Task: estimate the PBEsol on HSE06 geometries result for C on O's site next to Ta on Zr's site in monoclinic ZrO2 (P21/c) (charge 0, spin 1/2, on the O site with 4 Zr at a mean 2.21 Å, about C1 symmetry, nucleus: Zr with 6 O at 2.04 to 2.29 Å and 1 C at 2.35 Å, 2.35 Å from the atom with the most spin) (remark: not checked against measurements; this charge is never the stable one).
Answer: e²qQ/h (⁹¹Zr) -19.9 MHz

Task: estimate the r²SCAN on HSE06 geometries result for Si on Hf's site next to Ta on Hf's site in HfZrO4 (Pc) (polar orthorhombic phase, Hf and Zr in alternate (001) planes, charge 0, spin 1/2, about C1 symmetry, nucleus: Zr with 7 O at 2.06 to 2.26 Å, 3.35 Å from the atom with the most spin) (remark: not checked against measurements; this charge is never the stable one; the sign means little, as η is near 1).
Answer: e²qQ/h (⁹¹Zr) -20.0 MHz

Task: estimate the r²SCAN on HSE06 geometries result for an interstitial hydrogen atom paired with an interstitial hydrogen atom in ZrSiO₄ (I4₁/amd, No. 141) (charge -1, spin 1/2, about C1 symmetry, nucleus: Zr with 8 O at 2.15 to 2.30 Å and 2 H at 2.29 to 2.46 Å, 3.63 Å from the atom with the most spin) (remark: not checked against measurements; this charge is never the stable one).
Answer: e²qQ/h (⁹¹Zr) 25.9 MHz

Task: estimate the HSE result for calcium on the hafnium site paired with zirconium on the hafnium site in baddeleyite-type HfO₂ (charge -1, spin 1/2, about C1 symmetry, nucleus: Zr with 7 O at 1.95 to 2.30 Å, part of the defect, 3.83 Å from the atom with the most spin) (remark: this charge is never the stable one; the sign means little, as η is near 1).
Answer: e²qQ/h (⁹¹Zr) -32.3 MHz and η_Q 0.98

Task: estimate the r²SCAN on HSE06 geometries result for zirconium on the aluminum site paired with zirconium on the aluminum site in 2H-AlN (charge -1, spin 1/2, about Cs symmetry, nucleus: Zr with 5 N at 2.11 to 2.62 Å, part of the defect and with the most spin) (remark: not checked against measurements).
Answer: e²qQ/h (⁹¹Zr) 29.1 MHz

Q: What does DD-PBE0 on HSE06 geometries give for zirconium on the indium site paired with an interstitial fluorine atom in bixbyite In₂O₃ (charge +1, spin 1/2, on the In site with 6 O at a mean 2.19 Å, about C1 symmetry, nucleus: Zr with 6 O at 2.08 to 2.19 Å and 1 F at 2.09 Å, part of the defect, 2.14 Å from the atom with the most spin) (remark: a lower, rearranged state exists)?
A: The e²qQ/h (⁹¹Zr) is 27.5 MHz and the integrated spin magnetization in the atom's Voronoi volume is -0.012 electrons.

Q: What does PBEsol on HSE06 geometries give for zirconium on the yttrium site paired with zirconium on the yttrium site in cubic Y₂O₃ (Ia3̄, No. 206) (charge -1, spin 1/2, on the Y site with 6 O at a mean 2.28 Å and the Y site with 6 O at a mean 2.28 Å, about C1 symmetry, nucleus: Zr with 6 O at 2.10 to 2.81 Å, part of the defect, 3.49 Å from the atom with the most spin) (remark: not checked against measurements)?
A: The e²qQ/h (⁹¹Zr) is -53.6 MHz.

Q: What does DD-PBE0 on HSE06 geometries give for germanium on the aluminum site paired with zirconium on the aluminum site in alpha-Al₂O₃ (R3̄c, No. 167) (charge +1, spin 1/2, about C3 symmetry, nucleus: Zr with 6 O at 2.04 to 2.08 Å, part of the defect, 2.74 Å from the atom with the most spin) (remark: this charge is never the stable one)?
A: The e²qQ/h (⁹¹Zr) is -23.2 MHz and the integrated spin magnetization in the atom's Voronoi volume is 0.053 electrons.